{"formula": "Nb₄RuGe₃", "sg": "I4/mcm", "xc": "DFT (r2SCAN)", "remark": "the magnetic order is undecided", "maximum local magnetic moment [μB]": 0.87, "volume magnetization μ0M [T]": 0.10, "absolute value of the spin polarization at EF [%]": 10, "ferromagnetic stabilization energy relative to the lowest competing magnetic order [meV per magnetic atom]": 2}